ordered Zn₀.₅Cd₁.₅InPN₄ (space group P1)
functional: WC
remark: doubtful: it includes the strain energy of another functional's geometry
formation energy: -0.3 eV/atom

Ni₃ScMg₂ (space group P4/mmm)
functional: HSE06
formation energy: -0.3 eV/atom

Y2ScInO (space group P4/mmm)
functional: r²SCAN
formation energy: -1.6 eV/atom

Ga₃B₂P₅ (space group Imm2)
functional: SevenNet-0 (machine-learned potential)
formation energy: -0.3 eV/atom

Al₆Pt (space group C2/m)
functional: MACE-MPA-0 (machine-learned potential)
formation energy: -0.3 eV/atom

Mo₂ZrSi₆ (space group C222)
functional: r2SCAN+rVV10
formation energy: -0.4 eV/atom

In₃Ir₂ (space group P-3m1)
functional: PBEsol
formation energy: -0.1 eV/atom

ordered Ga₀.₇₅Al₀.₂₅As₀.₅Sb₀.₅ (space group Pmm2)
functional: PET-OMAD-S (machine-learned potential)
formation energy: -0.2 eV/atom